Calculated properties

With r2SCAN, we obtain for aluminum arsenite(010) (space group No. 62) an E_vac − E_VBM of 5.22 eV.

With r2SCAN, we obtain for calcium orthogermanate(130) (space group No. 36) an E_vac − E_VBM of 4.65 eV.

Calculations on double perovskite Ca₂NiO₆W(010) with r2SCAN+U yield an E_vac − E_VBM of 6.49 eV.

Calculations on the (110) surface of Tm3Au3Sb4 (space group I-43d) with r2SCAN (remark: 4f levels left out) yield an E_vac − E_VBM of 4.63 eV.

With r2SCAN, we obtain for the (111) facet of thorianite (thorium oxide) an E_vac − E_VBM of 6.16 eV.

Calculations on the (101) surface of Ba3In2P4 (space group C2/c) with r2SCAN yield an E_vac − E_VBM of 3.59 eV.

Calculations on Ni₄O₁₂Sb₂Zn₃(001) (space group No. 15) with r2SCAN+U yield an E_vac − E_VBM of 5.46 eV.

Calculations on As₂Cs₂Pd(010) (space group No. 63) with r2SCAN+rVV10 yield an E_vac − E_VBM of 1.89 eV.

Calculations on the (010) surface of MgCd2Te3 (space group Imm2) with r2SCAN yield an E_vac − E_VBM of 5.83 eV.

Calculations on K₂MgTe₂(010) (space group No. 72) with r2SCAN+rVV10 yield an E_vac − E_VBM of 4.22 eV.

With r2SCAN, we obtain for the (110) surface of CuMg2InSe4 (space group Pmn21) an E_vac − E_VBM of 5.32 eV.

With r2SCAN+rVV10, we obtain for ordered MoSe₀.₅S₁.₅(001) (space group No. 11) an E_vac − E_VBM of 5.27 eV.

Calculations on elpasolite cesium silver antimony chloride(111) with r2SCAN+rVV10 yield an E_vac − E_VBM of 5.19 eV.

With r2SCAN+rVV10, we obtain for BeK₄P₂(0001) (space group No. 166) an E_vac − E_VBM of 2.44 eV.

Calculations on the (010) surface of Li2Tl2GeTe4 (space group Fmm2) with r2SCAN yield an E_vac − E_VBM of 4.84 eV.

Calculations on AlGeO₅Y(201) (space group No. 55) with r2SCAN yield an E_vac − E_VBM of 6.98 eV.

With r2SCAN+rVV10, we obtain for BaCuDyTe₃(130) (space group No. 63) (remark: 4f levels left out) an E_vac − E_VBM of 4.25 eV.

Calculations on BF₂O₃RaSc(0001) (space group No. 190) with r2SCAN yield an E_vac − E_VBM of 4.94 eV.

With r2SCAN, we obtain for the (01-12) surface of AuCrS2 (space group R-3m) an E_vac − E_VBM of 5.73 eV.

With r2SCAN, we obtain for OSeSrZn(101̄0) (space group No. 186) an E_vac − E_VBM of 5.08 eV.

With r2SCAN+rVV10, we obtain for the (210) surface of LiYbSb (space group Pnma) an E_vac − E_VBM of 3.33 eV.

With r2SCAN, we obtain for B₂S₄Sr(010) (space group No. 14) an E_vac − E_VBM of 5.89 eV.

With r2SCAN+U, we obtain for AsLiNiO₄(001) (space group No. 74) an E_vac − E_VBM of 7.49 eV.

Calculations on the (11-20) surface of Hg4TeSe3 (space group R3m) with r2SCAN+rVV10 yield an E_vac − E_VBM of 5.34 eV.